With r2SCAN, we obtain for monoclinic Zn2Zr6Mg (space group C2/m) an unscreened free-electron (Drude) plasma energy of 2.86 eV, a smallest principal value of unscreened ħω_p of 2.62 eV, a lowest-energy plasmon of 15.35 eV, a localized surface plasmon resonance quality factor −ε1/ε2 at 633 nm of 0.02, a percentage of solar radiation absorbed by an opaque slab of 39 % and a fraction of daylight transmitted by a 10-nm-thick film of 20 %.

Calculations on Y3Cu2In3 (space group P-62m) with r2SCAN yield an electric field gradient Vzz at Y of -3.86 ×10²¹ V/m², a (Vxx − Vyy)/Vzz at the Y site of 0.90, an electric field gradient Vzz at Cu of 1.44 ×10²¹ V/m², a (Vxx − Vyy)/Vzz at the Cu site of 0.00, a magnitude of e²qQ/h at the Cu site of 7.64 MHz and a highest Cu NQR frequency of 3.82 MHz.